DFT results

Formula & Space group & Case & Theory & Result \\
\hline
C$_{22}$H$_{24}$CoN$_4$O$_8$ & #2 & - & r²SCAN+rVV10 & spacing between the uppermost valence band and the next one of like spin 0.01 eV; separation of the valence-band edges of the two spin channels 0.47 eV \\
Pb$_3$SrF$_8$ & #139 & - & r²SCAN shifted to the HSE06 gap & zero-frequency electronic refractive index 1.72; electronic contribution to the dielectric constant 2.97; index of refraction at 589 nm 1.75; Δn (long-wavelength limit) 0.000; optical anisotropy Δn (589 nm) 0.000; Abbe number (ν$_d$) 40 \\
FeCo$_2$Si & #123 & - & r2SCAN & colour parameter L* 78; colour parameter a* -3; CIELAB b* 0.00; C* value in CIELAB color space 3 \\
UTl$_2$RbBr$_8$ & #10 & - & r²SCAN+rVV10 shifted to the HSE06 gap & index of refraction at 589 nm almost perpendicular to the ab-plane 2.00; refractive index n at 4° from [100] (λ = 589 nm) 2.07; refractive index n$_b$ at 589 nm 2.18 \\
Pd$_3$Mg$_2$Sb$_2$ & #160 & 121Sb Mössbauer spectroscopy & r2SCAN & average isomer shift relative to InSb 1.03 mm/s \\
Ca$_3$AgCs$_4$F$_{12}$ & #229 & - & r2SCAN & net spin moment 0.00 μB per atom \\
TlInZrBr6 & P-31c & - & r²SCAN+rVV10 & atomic volume 35.9 Å³ per atom \\
Yb2AmNbO6 & Pc & - & r2SCAN & heat of formation -3.28 eV/atom \\
C$_{12}$H$_8$CdN$_8$ & #15 & - & r²SCAN+rVV10 & electron band mass 15.00 m₀ \\
Ir$_2$Ni$_2$Ti$_3$ & #12 & - & r2SCAN & R at λ = 450 nm 58 %; R at λ = 550 nm 58 %; R at λ = 633 nm 58 %; R at λ = 650 nm 58 % \\
thallium cadmium sulfate & #19 & - & r²SCAN + SOC & VB spin splitting 2 meV; spin splitting of the conduction band 9 meV \\
NiLu$_2$GeO$_6$ & #148 & - & r²SCAN+U shifted to the HSE06 gap & zero-frequency electronic refractive index 2.00; electronic contribution to the dielectric constant 4.01; index of refraction at 589 nm 2.03; Δn (long-wavelength limit) 0.054; optical anisotropy Δn (589 nm) 0.056; Abbe number (ν$_d$) 49 \\
Al$_5$Fe$_6$Ti & #12 & - & r2SCAN & relative change in magnetic moment per unit volumetric strain, (dM/M)/(dV/V) 3.20; bulk modulus under hydrostatic loading 133 GPa \\
In$_2$RhCo$_2$Sc$_5$ & #127 & - & r2SCAN & heat of formation -0.45 eV/atom \\
PdYbGe$_2$ & #71 & - & r2SCAN & nearest-neighbour spacing d(Ge–Ge) 2.42 angstrom; d$_{NN}$(Pd–Ge) 2.47 angstrom; d$_{NN}$(Yb–Ge) 2.99 angstrom; d$_{NN}$(Yb–Pd) 3.22 angstrom \\
In$_5$PtSc & #123 & - & r2SCAN & free-carrier plasma frequency 5.23 eV; Fermi velocity v$_F$ (rms) 7.96 ×10⁵ m/s; ρ·λ 14.9 ×10⁻¹⁶ Ω m²; plasma frequency along the direction where it is lowest 3.74 eV; maximum Drude plasma frequency 5.84 eV; ρ × λ (best axis) 12.1 ×10⁻¹⁶ Ω m² \\